Computed values

Task: estimate the TASK result for a 2D form of PbAt2 (bilayer, 0° twist, At over deeper-lying At).
Answer: CBM depth below vacuum 2.96 eV

Q: What does PET-OMat-S+D3(BJ) (machine-learned potential) give for LiTlBr2Cl2 (space group P2_1/m) (2/2 SL)?
A: The E_form is -1.23 eV per atom.